When ScAlO3 (perovskite, Pnma) is measured, the density is 4.28 g/cm³. At the GGA-PBE level, scandium orthoaluminate (space group R3c, #161) shows a density of 3.986 g/cm³, a mean distance to the nearest neighbour of 1.925 Å, a lattice constant a of 5.100 Å, a lattice constant c of 13.31 Å and a mean distance from the Al site to its 6 nearest neighbours of 1.940 Å.